[ωB97M-V//r2SCAN+rVV10] amorphous SiO2 with 4.1 OH per nm², bis(acetylacetonato)dicarbonylruthenium adsorbed on a full inhibitor layer of bis(dimethylamino)dimethylsilane (bound by SiMe2(NMe2)2 + H* → SiC4H12N* + C2H7N; 2.1 per nm²), 1.45 nm² cell (remark: not checked against measurements; one patch of a glass that a learned potential made; the slab has a lower form): molecular adsorption energy (negative if bound) = -0.87 eV